1. trigonal GeSbTe (P-3m1): r2SCAN+rVV10 shear modulus μ 22 GPa, Young's modulus (Y) 54 GPa
2. triclinic Ir3CsTe8 (P-1): r2SCAN meta-GGA shear modulus μ 15 GPa, Young's modulus (Y) 38 GPa